Computed values

Q: What does PBEsol on HSE06 geometries give for an O vacancy (charge 0; 4.6 Å into the amorphous SiO2 from the interface; nearest its centre are Si at 1.5 Å, Si at 1.5 Å and O at 2.5 Å) in a stack of SiO2 on (1-100) 4H-SiC (remark: atoms' shifts narrowly missed their lab check; one small model of the interface)?
A: The change in initial-state O 1s binding energy caused by the defect at one atom 3.1 Å from its centre is 0.03 eV, the change in initial-state O 1s binding energy caused by the defect at one atom 3.5 Å from its centre is -0.02 eV, the initial-state contribution to the defect-induced Si 2p binding-energy shift ΔE_B, averaged over 2 atoms at a distance of 3.7 Å from the defect center is 0.04 eV, the initial-state contribution to the defect-induced O 1s binding-energy shift ΔE_B, averaged over 2 atoms at a distance of 3.8 Å from the defect center is 0.01 eV, the change in initial-state Si 2p binding energy caused by the defect at one atom 3.8 Å from its centre is -0.01 eV and the initial-state contribution to the defect-induced Si 2p binding-energy shift ΔE_B, averaged over 2 atoms at a distance of 4.0 Å from the defect center is 0.05 eV.

Q: What does PBEsol on HSE06 geometries give for an O vacancy with added S (charge 0; 0.3 Å into the amorphous Al2O3 from the interface; nearest its centre are S at 0.0 Å, Al at 2.2 Å and Al at 2.4 Å) in a stack of amorphous Al2O3 on amorphous InGaZnO4 (remark: atoms' shifts narrowly missed their lab check; one small model of the interface; includes a wider rearrangement of the stack)?
A: The change in initial-state O 1s binding energy caused by the defect at one atom 3.3 Å from its centre is 0.10 eV, the change in initial-state O 1s binding energy caused by the defect at one atom 3.4 Å from its centre is -0.09 eV, the change in initial-state Al 2p binding energy caused by the defect at one atom 3.6 Å from its centre is -0.28 eV and the change in initial-state O 1s binding energy caused by the defect at one atom 3.7 Å from its centre is -0.99 eV.

Task: estimate the PBEsol on HSE06 geometries result for an O vacancy (charge 0; 1.6 Å into the amorphous SiO2 from the SiO2/HfO2 interface nearest the channel's upper face; nearest its centre are Si at 1.1 Å, Si at 1.3 Å and O at 2.1 Å) in a stack of HfO2/SiO2/Si(001) (remark: atoms' shifts narrowly missed their lab check; one small model of the interface).
Answer: change in initial-state O 1s binding energy caused by the defect at one atom 2.7 Å from its centre 0.09 eV, change in initial-state O 1s binding energy caused by the defect at one atom 3.1 Å from its centre 0.19 eV, change in initial-state Si 2p binding energy caused by the defect at one atom 3.2 Å from its centre 0.67 eV, change in initial-state O 1s binding energy caused by the defect at one atom 3.2 Å from its centre -1.36 eV, change in initial-state Si 2p binding energy caused by the defect at one atom 3.5 Å from its centre 0.06 eV and change in initial-state O 1s binding energy caused by the defect at one atom 3.6 Å from its centre 0.24 eV